Computed values

NaNbTe2 (P-6m2) / MACE-MPA-0 (machine-learned potential) (remark: without LO-TO splitting) / ω_max(Γ) 225 cm-1
Ir2 Ni1 Si1 Ti3 Zn2 (Amm2) / SevenNet-l3i5 (machine-learned potential) / K0 163 GPa
Ge2SSe (P4/mmm) / PBEsol / elastic stiffness constant C44 32.08 GPa / νH 0.209 / aggregate compressional wave velocity VP 5.111 km s⁻¹ / vt (polycrystal) 3.099 km s⁻¹ / Debye characteristic temperature from elastic data 374.1 K
Ag3 Ir1 Pt4 (P3m1) / PET-OMat-S (machine-learned potential) / enthalpy of formation 0.1 eV per atom
Br2 Cl4 S1 Tl2 (I4/mmm), cell parameters taken from Tl2SeCl4Br2 / HSE03 / theoretical lowest direct band-gap energy E_dir 2.729 eV
Pb2CdSnTe4 (R3m), at 1.5 GPa / r2SCAN / atomic volume 31 Å³ per atom
C4H10N4O2 (P21/c), +5.4% shear, axes [010] and [001] / r2SCAN+D3(BJ) / electron effective mass 2.56 m₀
Sc3GaAl2N6 (Cm) / HSE06 / theoretical lowest direct band-gap energy E_dir 3.881 eV
Ba2SrIn3Ge3H3 (R3), on the lattice of Ba2SrIn3Sn3H3 / HSE06 / energy at which optical absorption first reaches 10 per micrometre 1.279 eV / power reflection coefficient at 589 nm 45.47 % / refractive index at a wavelength of 589 nm 4.694 / k at 589 nm 1.419 / refractive index at a wavelength of 193 nm 0.804 / k at 193 nm 1.706
Cu2InGa4 (C2/m), +1.5% biaxial strain in the (100) plane / PBEsol / atomic volume 17 Å³ per atom
GeSi6C6Sn (R3m) / PBEsol / atomic volume 12 Å³ per atom
lanthanum manganite (LaMnO3) (R-3) / r2SCAN (remark: not the ground state) / magnetic moment 0.2 μB per atom